Calculated properties

Compound & Space group & Case & Theory & Defect formation energy [eV] \\
\hline
A15 Mo$_3$Ge & - & neutral molybdenum-site vacancy, Mo-rich chemical potentials & r²SCAN & 1.92 \\
L12 ScPd$_3$ & Pm-3m & neutral palladium-site vacancy, Pd-rich chemical potentials & r²SCAN & 1.78 \\
SrCu2O3 & Cmmm & neutral Cu vacancy, Cu-rich & r²SCAN & 2.00 \\
BiO2 & C2/c & neutral Bi vacancy, site 4c at 0.25 0.25 0, Bi-rich & r²SCAN & 7.80 \\
YCu$_4$Al$_8$ intermetallic & I4/mmm & neutral copper-site vacancy, Cu-rich chemical potentials & r²SCAN & 1.00 \\
SrTi(PO$_4$)$_2$ & C2/c & neutral oxygen-site vacancy, Wyckoff site 8f, x = 0.05, y = 0.28, z = 0.1, O-rich chemical potential & r²SCAN & 4.50 \\
layered perovskite Sr$_2$RuO$_4$ & I4/mmm & neutral ruthenium-site vacancy, Ru-rich chemical potentials & r²SCAN & 2.16 \\
cementite-type Cr$_3$C & - & neutral carbon-site vacancy, C-rich chemical potentials & r²SCAN & 2.02 \\